Simulation summary

formula & space group & case & theory & remark & substitution energy [eV] \\
\hline
geikielite (magnesium titanate) & - & ruthenium dopant on a magnesium site, 1 of 8 replaced & DFT-PBEsol & - & 5.42 \\
Sr$_{4}$PSe$_{2}$ & Cmcm & arsenic dopant on a phosphorus site, 1 of 6 replaced & r2SCAN+SOC & doubtful: it includes the strain energy of another functional's geometry & -0.30 \\
NiCu$_{2}$Al$_{2}$ & R$\bar{3}$m & cobalt dopant on a nickel site, 1 of 7 replaced & r2SCAN+rVV10 & doubtful: it includes the strain energy of another functional's geometry & 0.12 \\
NbSe2 & P63/mmc & Hf substituting for Nb (site 1 of 2), 1 in 12 & HSE06+D3(BJ) & - & -1.21 \\
Zr$_{2}$RuGa$_{8}$ & P4/mmm & tin dopant on a gallium site (site 2 of 3), 1 of 32 replaced & r2SCAN+SOC & doubtful: it includes the strain energy of another functional's geometry & 0.79 \\
ThRh$_{2}$B$_{2}$C & I4/mmm & nitrogen dopant on a boron site, 1 of 10 replaced & DFT-HSE06 & - & 3.01 \\
BaSi$_{2}$ (barium disilicide) & C2/m & germanium dopant on a silicon site (site 2 of 2), 1 of 16 replaced & DFT-r2SCAN & - & -0.17 \\
Zr3SnN & Cmcm & Ti substituting for Sn, 1 in 6 & DFT-r2SCAN & - & 1.62 \\